DFT results

Ta2YN4 (Cmcm, No. 63), interstitial Cl atom by r²SCAN → change in the cell's net magnetic moment due to a single chlorine interstitial 0.00 μ_B